Calculated properties

Crystal & Space group & Case & Method & Remark & Result \\
\hline
zinc-blende GaP & - & boron at the gallium position, charge q = 0, n$_{def}$ = 1×10²⁰ cm⁻³ & r²SCAN + T-matrix and Boltzmann transport & this method missed its lab check & drop in κ$_{lat}$ at T = 300 K 41 %; excess thermal resistivity at 300 K 6.8 m K/kW \\
an antiparallel bilayer of WS2 on MoS2 midway between AbA BaB and AbA CbC stacking & - & sites lettered from the bottom, anions in capitals, strained to a common lattice & rev-vdW-DF2 & not checked against measurements; sensitive to the choice of valence shells & relative energy with respect to AbA BaB stacking 21.58 meV per unit cell; interlayer spacing d (between the facing atomic planes) 3.181 angstrom \\
α-Al$_2$O$_3$ & R$\bar{3}$c, #167 & ruthenium in an interstitial position, spin magnetic moments of 2 and 1 μB in charge states 0 and -1, respectively & HSE & the spin is unsure; a lower electronic state was found; one charge is never the lowest (negative U); from an extrapolated curve; such values missed their lab check & ΔE$_{rel}$ at q = -1, initial geometry q = 0 3.37 eV \\
overlayer of Al$_2$O$_3$ on (001)-oriented In$_{0.5}$Ga$_{0.5}$As terminated by arsenic atoms & - & As atom (bonded to 1 As at 2.55 Å, 1 Ga at 2.59 Å and 1 In at 2.76 Å; 0.0 Å from the defect's centre; 0.9 Å into the In0.5Ga0.5As from the interface) at an As dangling bond (backed by one Al, one Ga and one In) (charge +1; 0.9 Å into the In0.5Ga0.5As from the interface) in a stack & PBEsol ΔSCF on HSE06 geometries & atoms' shifts narrowly missed their lab check; one small model of the interface; the alloy is an ordered stand-in; atoms move off their sites; the defect has rebonded away from its first site & ΔE$_B$(As 3d) with respect to the mean E$_B$ inside the In$_{0.5}$Ga$_{0.5}$As without the defect 0.62 eV; initial-state term of the As 3d XPS chemical shift, measured from the mean peak position within the In$_{0.5}$Ga$_{0.5}$As layer of the defect-free model 0.75 eV; total As 3d BE shift minus its initial-state part (ref. mean line inside defect-free In$_{0.5}$Ga$_{0.5}$As) -0.13 eV \\
wurtzite-type ZnO containing In at 4.17% of cation sites and charge-balancing cation vacancies at 2.08% of cation sites & - & zero pressure, one Zn$_{45}$In$_2$O$_{48}$ SQS & HSE & not checked against measurements & static relative permittivity ε$_r$ normal to c at constant strain 8.29; static dielectric constant along c at fixed strain 9.76 \\
a-InGaZnO (In:Ga:Zn = 2:1:1) & - & In atom (with a share of the trapped electrons; neighbours O at 2.14, 2.23, 2.23 and 2.54 Å; nearest metal Ga at 2.80 Å; 1.75 Å from the defect) at an O vacancy holding one H (charge -1; as H on metal; the missing O was bonded to 2 In and 1 Ga; nearest metals Ga at 1.5 Å, In at 1.7 Å, In at 2.3 Å, Ga at 3.8 Å and In at 3.9 Å) & HSE06 on r²SCAN geometries & such values missed their lab check, which had only other elements; a learned potential made the glass; metals trap two of the electrons, and in HSE06 such forms are almost never as stable as charge +1 & ¹¹⁵In C_Q -391 MHz; EFG asymmetry parameter η 0.30 \\
Si-terminated fluorite NiSi2(111) under a thin melt-quenched SiO2 layer & - & overlayer: 40 atoms/nm², samples averaged: 2, as-cut height of top layer over next (Ni) layer: 0.78 Å, surface cell: 151 Å² & r²SCAN + Boltzmann transport & this method missed its lab check on pure metals; a learned potential made the layer & diffuse scattering fraction 1 - p (0 for specular scattering) 0.707; thickness-normalised excess resistivity Δρ·d for one surface of a thick film 21.44 μΩ cm nm \\
tetragonal (P42/nmc) ZrO2 with Mo on 6.25% of the cation sites and compensating vacancies on 3.12% of the cation sites & - & stress-free, one quasi-random Zr29Mo2O64 cell & HSE & not checked against measurements; the tetragonal cell is distorted, and is tetragonal only on average & average high-frequency dielectric constant ε$_∞$ 4.73 \\